DFT results

Ir(acac)(CO)$_{2}$* → Ir(CO)$_{2}$* + acac* step on Ir(211) with 7.7 CO per 100 Å² preadsorbed, 1.82 nm² cell, acac: acetylacetonate
functional: rev-vdW-DF2
remark: this method missed its lab check on clean surfaces' barriers
transition-state energy referenced to the vapour-phase reactant: -1.78 eV
change in apparent activation energy relative to the clean surface, both measured from the gas phase: 2.52 eV

the reaction MoO2Cl2* → MoOCl2* + O* on Mo(110) precovered with 7.1 CO per nm², 1.12 nm² cell
functional: RPBE//rev-vdW-DF2
remark: the top lies below the separated reactants or products
transition-state energy referenced to the vapour-phase reactant: -1.11 eV
change in apparent activation energy relative to the clean surface, both measured from the gas phase: 1.69 eV

H$_{2}$O* dissociation to OH* and H* on the Ru(0001) surface at a Cp precoverage of 1.9 nm⁻², lateral cell area: 1.59 nm²
functional: r2SCAN+rVV10//rev-vdW-DF2
remark: the same calculation in rev-vdW-DF2 missed its lab check on clean surfaces' barriers; any barrier to entering the layer is left out
transition-state energy referenced to the vapour-phase reactant: -0.01 eV

reaction Rh(EtCp)(CO)2* → Rh(EtCp)(CO)* + CO* on Rh(111) precovered with 10.2 O per nm², lateral cell area: 1.57 nm²
functional: RPBE//rev-vdW-DF2
transition-state energy referenced to the vapour-phase reactant: 0.39 eV
change in apparent activation energy relative to the clean surface, both measured from the gas phase: 1.64 eV

reaction Ni(acac)2* → Ni(CH3C(O)CHC(CH2)O)(acac)* + H* on Ni/Si-terminated NiSi(111) precovered with 5.2 Cl per nm², 1.54 nm² cell, acac: acetylacetonate
functional: r2SCAN+rVV10//rev-vdW-DF2
remark: the same calculation in rev-vdW-DF2 missed its lab check on clean surfaces' barriers; the layer rearranges into a higher form than its reference, and a lower one may exist; the search may have missed a lower arrangement of the layer; any barrier to entering the layer is left out
transition-state energy referenced to the vapour-phase reactant: -0.19 eV

Al(N(CH$_{3}$)$_{2}$)2(acac)* → Al(N(CH$_{3}$)$_{2}$)(acac)* + N(CH$_{3}$)$_{2}$* on the Al/Ru-terminated RuAl(110) surface, acac: acetylacetonate
functional: RPBE//rev-vdW-DF2
transition-state energy referenced to the vapour-phase reactant: 1.03 eV